Relaxed structures from a DFT study of Au on Ga's site at the As core of the Frank partial of vacancy type in GaAs (F-43m)

They can include metastable forms and reference structures, such as a clean host or a free molecule. Learned potentials proposed many of the starting structures, and made any amorphous part.

The defect in the dipole's cell (As308AuGa307, charge -2), relaxed in r2SCAN:
616
Lattice="21.3215 -21.2769 -1.8854 20.0624 21.2769 1.9412 0 0 16.0337" pbc="T T T"
As 23.982 -11.883 0.049
Ga 26.309 -11.055 0.027
As 26.303 -8.591 0.034
Ga 28.55 -7.615 0.011
As 33.072 -7.438 0.039
Ga 7.863 -6.636 0.042
As 28.515 -5.204 0.024
Ga 24.014 -4.547 0.041
As 7.91 -4.174 0.03
Ga 30.558 -3.877 0.037
Ga 10.274 -3.602 -0.044
Ga 3.348 -2.963 0.029
As 24.102 -2.112 0.038
Ga 29.541 -1.696 0.038
Ga 26.364 -1.225 0.023
As 3.487 -0.484 0.04
As 37.707 -0.35 0.049
As 19.099 -18.341 0.091
Ga 21.489 -17.583 0.093
As 21.59 -15.12 0.073
Ga 23.956 -14.35 0.059
Ga 16.949 -14.1 0.076
As 17.006 -11.636 0.068
Ga 19.354 -10.95 0.063
Ga 12.431 -10.4 0.076
As 19.385 -8.499 0.06
As 12.447 -7.948 0.086
Ga 21.709 -7.757 0.051
Ga 14.816 -7.387 0.056
Ga 35.274 -6.252 0.054
As 21.712 -5.311 0.05
As 14.846 -4.958 0.057
Ga 17.19 -4.322 0.061
As 35.279 -3.725 0.053
Ga 37.637 -2.847 0.056
As 17.241 -1.905 0.081
Ga 19.553 -1.17 0.063
Ga 12.708 -0.587 0.057
As 12.583 1.759 0.734
Ga 9.532 7.552 1.746
As 7.405 6.144 1.929
As 14.082 7.684 1.921
As 9.554 10.028 1.88
Ga 11.689 11.346 1.914
Ga 27.494 -14.319 2.014
As 27.492 -11.807 2.038
Ga 29.701 -10.623 2.009
As 29.771 -8.154 2.035
Ga 25.163 -7.774 2.04
Ga 31.893 -6.772 2.045
As 25.157 -5.32 2.042
Ga 27.414 -4.386 2.028
As 31.891 -4.26 2.045
As 4.495 -3.848 2.033
Ga 6.882 -3.179 2.041
Ga 34.053 -2.925 2.05
As 27.727 -1.953 2.031
Ga 22.993 -1.25 2.045
As 7.145 -0.686 2.033
As 34.066 -0.296 2.041
Ga 4.801 0.308 2.022
Ga 31.874 0.999 2.03
As 22.988 1.178 2.043
Ga 25.294 1.954 2.032
As 4.95 2.804 2.019
Ga 7.389 3.549 1.975
As 32.154 3.481 2.021
Ga 34.539 4.035 2.023
As 25.298 4.361 2.023
As 18.521 4.526 2.038
Ga 27.642 4.928 2.02
Ga 20.809 5.3 2.024
As 34.653 6.522 2.012
As 27.723 7.361 2.005
As 20.841 7.74 1.995
Ga 30.102 7.866 2.007
Ga 23.153 8.477 1.998
Ga 16.322 8.585 1.971
As 30.125 10.322 1.998
As 23.185 10.92 1.983
As 16.311 11.033 1.954
Ga 25.523 11.603 1.989
Ga 18.61 11.866 1.968
As 25.56 14.047 1.977
As 18.636 14.324 1.956
Ga 20.973 15.102 1.967
As 21.04 17.561 1.958
As 22.664 -18.411 2.107
Ga 17.935 -17.489 2.094
As 25.134 -15.158 2.066
As 18.066 -15.01 2.08
Ga 20.432 -14.28 2.077
As 20.487 -11.815 2.067
As 13.549 -11.334 2.069
Ga 22.829 -11.052 2.055
Ga 15.903 -10.715 2.071
As 22.85 -8.591 2.052
As 15.927 -8.267 2.07
As 8.96 -7.568 2.052
Ga 18.274 -7.62 2.064
Ga 11.309 -6.956 2.06
As 18.296 -5.184 2.065
As 11.322 -4.478 2.058
Ga 20.61 -4.454 2.056
Ga 13.731 -4.1 2.062
As 20.687 -2.017 2.056
As 13.696 -1.71 2.058
Ga 16.069 -1.063 2.069
Ga 38.949 0.456 2.051
As 16.24 1.327 2.076
Ga 18.506 2.096 2.057
Ga 13.923 5.287 2.162
As 11.512 4.83 2.627
As 12.718 1.532 3.327
As 10.843 6.954 3.71
Ga 12.906 8.306 3.916
As 12.896 10.737 3.932
As 15.149 14.259 3.947
As 17.5 17.602 3.95
As 19.963 20.875 3.947
Ga 26.295 -11.055 4.043
As 26.294 -8.59 4.047
As 12.45 -7.936 4.04
Ga 28.524 -7.582 4.031
As 33.074 -7.454 4.049
As 28.501 -5.181 4.041
Ga 24.017 -4.55 4.048
Ga 30.554 -3.872 4.045
Ga 3.348 -2.963 4.028
Ga 29.538 -1.693 4.021
Ga 19.554 -1.165 4.05
Ga 26.365 -1.23 4.045
As 3.489 -0.483 4.002
Ga 1.155 0.393 3.998
As 30.534 0.504 4.039
Ga 35.357 0.522 4.037
As 26.397 1.151 4.045
Ga 21.856 2.018 4.046
Ga 15.006 2.124 4.004
As 8.569 2.61 4.037
As 35.613 3.054 4.032
Ga 3.737 3.638 3.993
As 28.733 4.119 4.043
As 21.909 4.452 4.034
Ga 31.12 4.483 4.037
Ga 24.214 5.192 4.042
Ga 17.422 5.344 4.049
As 31.211 6.94 4.017
Ga 33.575 7.485 4.019
As 24.27 7.622 4.002
As 17.437 7.78 3.991
Ga 26.608 8.276 3.988
Ga 19.729 8.582 4.001
As 26.642 10.709 3.986
As 19.747 11.032 3.978
Ga 29.016 11.253 3.999
Ga 15.133 11.78 3.956
Ga 22.07 11.792 3.985
As 22.116 14.248 3.974
Ga 24.467 14.962 3.983
Ga 17.465 15.132 3.958
Ga 19.868 18.399 3.957
As 19.098 -18.342 4.104
Ga 21.487 -17.586 4.109
As 21.589 -15.122 4.085
Ga 23.954 -14.351 4.072
Ga 16.948 -14.105 4.082
As 23.973 -11.883 4.063
As 17.006 -11.641 4.073
Ga 19.355 -10.951 4.071
Ga 12.438 -10.388 4.058
As 19.386 -8.5 4.066
Ga 21.711 -7.759 4.058
Ga 14.816 -7.369 4.079
Ga 7.861 -6.638 4.06
Ga 35.273 -6.259 4.061
As 21.715 -5.313 4.058
As 14.841 -4.936 4.083
Ga 17.188 -4.318 4.069
As 7.902 -4.172 4.064
As 35.278 -3.73 4.052
Ga 37.634 -2.848 4.064
As 24.102 -2.114 4.051
As 17.241 -1.901 4.054
Ga 12.702 -0.74 4.112
As 37.705 -0.35 4.054
Ga 8.242 0.118 4.138
As 19.558 1.266 4.083
As 15.163 4.516 4.087
Ga 10.271 -3.635 4.166
Ga 11.053 3.134 4.282
As 10.351 -1.22 4.801
Ga 28.611 1.829 4.799
Ga 9.563 7.351 5.805
As 9.594 9.898 5.848
As 7.359 6.14 5.906
As 13.994 7.524 5.947
Ga 11.683 11.322 5.932
As 27.499 -11.813 6.043
Ga 29.722 -10.66 5.972
As 29.776 -8.18 6.015
Ga 31.892 -6.776 6.046
Ga 27.41 -4.374 6.048
As 4.469 -3.853 6.04
As 27.744 -1.944 6.046
As 34.124 -0.329 6.049
Ga 4.664 0.335 6.027
Ga 31.933 0.877 6.039
As 22.942 1.167 6.048
Ga 25.22 1.913 6.039
As 4.949 2.816 5.996
As 32.149 3.417 6.029
Ga 7.386 3.586 6.003
Ga 34.522 4.027 6.034
As 25.339 4.342 6.027
Ga 27.667 5.063 6.024
Ga 20.805 5.29 6.044
As 34.65 6.514 6.025
As 27.71 7.459 6.012
As 20.857 7.733 6.001
Ga 30.106 7.886 6.015
Ga 16.246 8.51 5.986
Ga 23.166 8.48 6.005
As 30.134 10.337 6.006
As 23.189 10.921 5.991
As 16.281 10.979 5.966
Ga 25.532 11.585 5.997
Ga 18.587 11.84 5.978
As 25.563 14.036 5.989
As 18.624 14.305 5.966
Ga 20.965 15.093 5.973
As 21.037 17.555 5.963
As 22.687 -18.408 6.114
Ga 17.928 -17.487 6.101
As 25.144 -15.155 6.079
As 18.064 -15.008 6.089
Ga 20.429 -14.278 6.086
Ga 27.51 -14.326 6.055
As 20.485 -11.813 6.076
As 13.54 -11.313 6.075
Ga 22.824 -11.048 6.068
Ga 15.902 -10.729 6.077
As 22.848 -8.588 6.064
As 15.929 -8.286 6.072
Ga 25.161 -7.771 6.054
As 8.976 -7.577 6.06
Ga 18.272 -7.625 6.071
Ga 11.36 -7.087 6.073
As 25.156 -5.317 6.054
As 18.292 -5.191 6.071
As 11.411 -4.662 6.075
Ga 20.606 -4.46 6.062
As 31.888 -4.259 6.051
Ga 13.747 -4.007 6.086
Ga 6.837 -3.165 6.061
Ga 34.069 -2.946 6.057
As 20.658 -2.026 6.062
As 13.853 -1.566 6.111
Ga 22.969 -1.261 6.053
Ga 16.2 -1.024 6.076
As 6.923 -0.64 6.079
Ga 38.955 0.453 6.06
As 16.051 1.378 6.109
Ga 18.381 2.111 6.071
As 18.508 4.537 6.071
Ga 13.895 5.066 6.08
As 12.121 3.407 6.431
As 10.383 -1.185 7.331
Ga 28.612 1.831 7.272
As 10.704 6.874 7.86
Ga 12.833 8.203 7.945
As 12.873 10.669 7.941
Ga 28.543 -7.609 8.034
As 28.511 -5.199 8.042
As 7.917 -4.172 8.045
Ga 10.281 -3.611 7.977
Ga 3.352 -2.958 8.045
Ga 26.362 -1.223 8.039
Ga 8.33 0.213 7.959
Ga 1.157 0.397 8.034
As 30.533 0.505 8.038
As 26.398 1.157 8.034
As 19.565 1.259 8.047
As 8.584 2.818 8.043
As 35.61 3.05 8.038
Ga 3.773 3.643 8.005
As 28.732 4.126 8.013
As 21.923 4.449 8.041
Ga 31.12 4.484 8.018
Ga 24.224 5.19 8.016
As 31.211 6.941 8.017
Ga 33.571 7.499 8.023
As 24.271 7.62 8.014
As 17.448 7.78 7.988
Ga 26.609 8.273 8.033
Ga 19.739 8.581 7.995
As 26.64 10.705 8.012
As 19.749 11.03 7.983
Ga 29.012 11.248 8.01
Ga 15.108 11.756 7.962
Ga 22.071 11.791 7.991
As 15.14 14.246 7.955
As 22.11 14.245 7.981
Ga 24.46 14.957 7.986
Ga 17.459 15.126 7.965
As 17.5 17.6 7.957
Ga 19.873 18.4 7.966
As 19.985 20.878 7.957
As 19.096 -18.341 8.104
Ga 21.484 -17.582 8.107
As 21.59 -15.119 8.09
Ga 23.956 -14.346 8.085
Ga 16.95 -14.101 8.093
As 23.979 -11.881 8.069
As 17.007 -11.636 8.085
Ga 26.305 -11.056 8.056
Ga 19.355 -10.949 8.081
Ga 12.432 -10.4 8.092
As 26.301 -8.592 8.054
As 19.385 -8.499 8.076
As 12.449 -7.947 8.102
Ga 21.709 -7.757 8.069
Ga 14.818 -7.387 8.07
As 33.071 -7.45 8.054
Ga 7.867 -6.638 8.058
Ga 35.272 -6.26 8.072
As 21.712 -5.311 8.067
As 14.848 -4.958 8.067
Ga 24.014 -4.548 8.057
Ga 17.192 -4.322 8.077
Ga 30.554 -3.874 8.054
As 35.277 -3.73 8.069
Ga 37.634 -2.85 8.073
As 24.101 -2.112 8.054
As 17.242 -1.904 8.096
Ga 29.538 -1.693 8.051
Ga 19.556 -1.171 8.079
Ga 12.715 -0.598 8.084
As 3.491 -0.475 8.056
As 37.703 -0.353 8.065
Ga 35.356 0.52 8.061
Ga 21.861 2.015 8.053
As 15.117 4.523 8.122
Ga 17.388 5.348 8.083
Ga 14.966 2.117 8.218
Ga 10.743 4.368 8.176
As 12.621 1.722 8.863
Ga 9.49 7.561 9.837
As 9.537 10.027 9.906
Ga 11.687 11.332 9.94
Ga 27.412 -4.382 10.046
As 4.503 -3.84 10.047
Ga 6.893 -3.168 10.047
As 27.725 -1.95 10.049
As 7.167 -0.66 10.034
Ga 4.809 0.312 10.036
Ga 31.874 0.999 10.047
Ga 25.295 1.954 10.049
As 4.963 2.812 10.028
As 32.152 3.482 10.038
Ga 7.382 3.586 10.044
Ga 34.537 4.036 10.04
As 25.298 4.361 10.042
Ga 27.642 4.928 10.038
Ga 20.824 5.301 10.044
As 7.371 6.169 9.966
As 34.653 6.522 10.029
As 27.724 7.361 10.022
As 14.088 7.656 9.952
As 20.847 7.742 10.012
Ga 30.103 7.865 10.024
Ga 23.158 8.479 10.014
Ga 16.332 8.579 9.986
As 30.127 10.32 10.015
As 23.188 10.923 9.999
As 16.306 11.025 9.971
Ga 25.527 11.604 10.005
Ga 18.608 11.863 9.983
As 25.564 14.05 9.993
As 18.635 14.321 9.973
Ga 20.974 15.102 9.983
As 21.042 17.562 9.975
As 22.663 -18.412 10.112
Ga 17.935 -17.489 10.11
As 25.135 -15.159 10.091
As 18.066 -15.01 10.097
Ga 20.431 -14.28 10.095
Ga 27.496 -14.318 10.084
As 20.487 -11.815 10.085
As 27.492 -11.807 10.066
As 13.55 -11.334 10.086
Ga 22.828 -11.052 10.077
Ga 15.904 -10.716 10.087
Ga 29.703 -10.625 10.053
As 22.849 -8.591 10.071
As 15.927 -8.268 10.085
As 29.773 -8.153 10.051
Ga 25.161 -7.774 10.06
As 8.961 -7.571 10.068
Ga 18.274 -7.621 10.081
Ga 11.31 -6.96 10.077
Ga 31.892 -6.771 10.059
As 25.155 -5.319 10.059
As 18.297 -5.184 10.082
As 11.325 -4.48 10.081
Ga 20.611 -4.454 10.073
As 31.891 -4.259 10.057
Ga 13.736 -4.112 10.074
Ga 34.052 -2.924 10.065
As 20.688 -2.017 10.074
As 13.705 -1.721 10.077
Ga 22.993 -1.25 10.063
Ga 16.079 -1.069 10.091
As 34.065 -0.295 10.057
Ga 38.946 0.456 10.065
As 22.989 1.178 10.059
As 16.256 1.322 10.107
Ga 18.52 2.093 10.075
As 18.54 4.524 10.063
Ga 13.993 5.257 10.149
As 11.572 4.735 10.561
As 12.756 1.484 11.384
As 10.854 6.872 11.717
Ga 12.903 8.271 11.948
As 12.895 10.712 11.948
Ga 28.526 -7.581 12.047
Ga 3.348 -2.965 12.042
Ga 29.54 -1.694 12.036
As 3.486 -0.485 12.009
Ga 1.154 0.394 12.007
Ga 15.031 2.127 12.041
As 35.613 3.053 12.049
Ga 3.735 3.638 12.014
As 31.211 6.939 12.034
Ga 33.575 7.484 12.035
As 24.27 7.622 12.02
As 17.44 7.782 12.009
Ga 26.609 8.276 12.005
Ga 19.731 8.584 12.016
As 26.642 10.708 12.003
As 19.749 11.034 11.994
Ga 29.017 11.25 12.015
Ga 15.129 11.771 11.976
Ga 22.072 11.795 12
As 15.148 14.252 11.963
As 22.119 14.251 11.989
Ga 24.472 14.966 11.999
Ga 17.463 15.129 11.975
As 17.499 17.599 11.965
Ga 19.867 18.397 11.973
As 19.96 20.874 11.961
As 19.101 -18.342 12.118
Ga 21.491 -17.588 12.123
As 21.588 -15.123 12.102
Ga 23.953 -14.355 12.097
Ga 16.947 -14.105 12.099
As 23.975 -11.885 12.083
As 17.005 -11.64 12.09
Ga 26.297 -11.055 12.069
Ga 19.354 -10.951 12.089
Ga 12.438 -10.389 12.074
As 26.295 -8.589 12.065
As 19.385 -8.5 12.084
As 12.45 -7.938 12.058
Ga 21.71 -7.759 12.076
As 33.077 -7.454 12.058
Ga 14.817 -7.373 12.095
Ga 7.859 -6.642 12.071
Ga 35.275 -6.256 12.076
As 21.714 -5.312 12.076
As 28.501 -5.181 12.056
As 14.842 -4.941 12.1
Ga 24.016 -4.549 12.066
Ga 17.19 -4.322 12.088
As 7.9 -4.177 12.072
Ga 30.556 -3.874 12.06
As 35.279 -3.728 12.065
Ga 37.635 -2.846 12.08
As 24.103 -2.113 12.069
As 17.245 -1.904 12.076
Ga 19.556 -1.165 12.069
Ga 26.366 -1.229 12.063
Ga 12.705 -0.79 12.143
As 37.705 -0.349 12.069
As 30.534 0.503 12.056
Ga 35.357 0.522 12.053
As 26.397 1.152 12.063
As 19.565 1.265 12.104
Ga 21.86 2.018 12.064
As 8.557 2.595 12.062
As 28.733 4.119 12.061
As 15.162 4.52 12.119
As 21.909 4.452 12.059
Ga 31.12 4.482 12.055
Ga 24.214 5.192 12.063
Ga 17.421 5.346 12.062
Ga 10.267 -3.641 12.189
Ga 8.238 0.105 12.162
Ga 11.051 3.058 12.268
As 10.346 -1.229 12.83
Ga 28.611 1.828 12.818
As 7.39 6.106 13.944
Ga 9.616 7.299 13.895
As 9.62 9.87 13.858
Ga 11.689 11.321 13.949
Ga 29.741 -10.672 13.98
As 29.782 -8.187 14.024
Ga 4.652 0.324 14.039
As 4.93 2.801 14.004
As 32.151 3.416 14.047
As 25.339 4.342 14.047
Ga 27.667 5.062 14.043
As 34.65 6.514 14.042
As 13.998 7.528 13.981
As 27.709 7.459 14.03
As 20.852 7.733 14.019
Ga 30.105 7.886 14.032
Ga 16.238 8.515 14.001
Ga 23.162 8.478 14.022
As 30.133 10.337 14.023
As 23.186 10.919 14.007
As 16.286 10.985 13.985
Ga 25.529 11.583 14.013
Ga 18.588 11.843 13.993
As 25.561 14.034 14.006
As 18.626 14.308 13.982
Ga 20.966 15.094 13.989
As 21.038 17.556 13.978
As 22.684 -18.409 14.131
Ga 17.932 -17.488 14.118
As 25.152 -15.165 14.095
As 18.063 -15.008 14.106
Ga 20.428 -14.28 14.103
Ga 27.526 -14.341 14.074
As 20.485 -11.815 14.093
As 27.511 -11.822 14.057
As 13.539 -11.313 14.093
Ga 22.825 -11.05 14.085
Ga 15.901 -10.728 14.094
As 22.849 -8.589 14.081
As 15.927 -8.285 14.09
Ga 25.161 -7.769 14.07
As 8.972 -7.577 14.077
Ga 18.272 -7.626 14.089
Ga 11.357 -7.09 14.089
Ga 31.895 -6.779 14.058
As 25.157 -5.316 14.071
As 18.292 -5.192 14.09
As 11.408 -4.668 14.096
Ga 20.605 -4.46 14.08
Ga 27.413 -4.376 14.065
As 31.89 -4.26 14.065
Ga 13.746 -4.021 14.105
As 4.457 -3.865 14.055
Ga 6.824 -3.188 14.069
Ga 34.07 -2.946 14.072
As 20.659 -2.026 14.081
As 27.746 -1.946 14.063
As 13.855 -1.588 14.138
Ga 22.97 -1.261 14.071
Ga 16.197 -1.027 14.095
As 6.897 -0.68 14.076
As 34.126 -0.33 14.066
Ga 38.957 0.454 14.075
Ga 31.934 0.876 14.057
As 22.943 1.167 14.068
As 16.061 1.375 14.136
Ga 25.22 1.913 14.058
Ga 18.386 2.112 14.089
Ga 7.377 3.536 14.065
Ga 34.523 4.027 14.051
As 18.489 4.539 14.096
Ga 13.835 5.058 14.096
Ga 20.79 5.29 14.064
As 12.025 3.459 14.405
Ga 28.612 1.83 15.291
As 10.359 -1.184 15.358
As 10.844 6.831 15.888
Ga 8.245 0.191 15.975
As 8.556 2.692 16.048
Ga 3.771 3.63 16.023
As 28.733 4.125 16.03
Ga 31.121 4.484 16.035
Ga 24.218 5.191 16.033
As 31.21 6.942 16.035
Ga 33.571 7.499 16.04
As 24.267 7.62 16.031
As 17.437 7.782 16.005
Ga 12.807 8.281 15.951
Ga 19.728 8.578 16.012
As 12.905 10.727 15.956
As 26.637 10.704 16.029
As 19.745 11.028 16
Ga 29.009 11.248 16.026
Ga 15.124 11.793 15.979
Ga 22.066 11.786 16.008
As 22.105 14.24 15.997
As 15.153 14.273 15.971
Ga 24.452 14.949 16.003
Ga 17.468 15.142 15.982
As 17.507 17.611 15.973
Ga 19.877 18.406 15.982
As 19.989 20.881 15.972
Ga 1.159 0.396 16.051
As 30.533 0.503 16.056
Ga 35.358 0.52 16.078
As 26.399 1.156 16.052
As 19.563 1.261 16.067
Ga 21.858 2.015 16.072
As 35.613 3.05 16.055
As 21.916 4.449 16.058
Ga 17.336 5.349 16.101
Ga 26.606 8.273 16.05
Ga 14.945 2.129 16.22
As 15.056 4.538 16.156
Au 10.617 4.239 16.359
